Computed values

compound	symmetry	case	method	remark	result
pristine Al(111)	-	C atom (in C5H7O2; bonded to H and 2 C) of the adsorbed product of the step Cu(acac)2 → Cu(acac)* + acac*, coverage 0.91 per nm²	r²SCAN+rVV10	the product may have lower forms	bond length C-H 1.08 Å; bond length C-C 1.40 Å; height above the adsorbate-free surface's top heavy atom 3.7 Å
all-amorphous Al2O3-on-InGaZnO4 stack	-	Ga atom (bonded to 4 O at 1.79 to 1.88 Å; 3.1 Å from the defect's centre; 0.3 Å into the amorphous InGaZnO4 from the interface) at an O vacancy with added H (charge +3; 2.1 Å into the amorphous InGaZnO4 from the interface) in a stack	PBEsol ΔSCF on HSE06 geometries	atoms' shifts narrowly missed their lab check; one small model of the interface; includes a wider rearrangement of the stack; an unsure alignment; atoms move off their sites; the passivant doesn't stay bonded at the defect	core-level Ga 2p binding-energy shift (relative to the same atom without the defect) 0.57 eV; initial-state part of the Ga 2p shift (relative to the same atom without the defect) 0.49 eV; final-state (screening) part of the Ga 2p shift (relative to the same atom without the defect) 0.08 eV
diamond cubic Si	Fd-3m	Sn on Si's site next to interstitial F, net spin 0 μB at charge +1 and 1 μB at charge 0, in a metastable form at charge +1	r²SCAN	it has rearranged away from the named sites; one charge is never the lowest (negative U); the pair isn't bound at some charges; such energies were too low in their lab check	vertical photoionization energy (electron release from charge 0) 0.16 eV; vertical emission energy if radiative (hole capture at charge 0) 0.61 eV
surface reaction MoOCl4(ads) + Al(ads) → MoOCl3(ads) + AlCl(ads) on Mo(321) bearing 5.4 preadsorbed Al per nm²	-	1.11 nm² cell	optB88-vdW//rev-vdW-DF2	the same calculation in rev-vdW-DF2 missed its lab check on clean surfaces' barriers; an adsorbed state may be short-lived; it may split as it lands; only an estimate, as no saddle converged	activation barrier from the separately adsorbed reactants 0.44 eV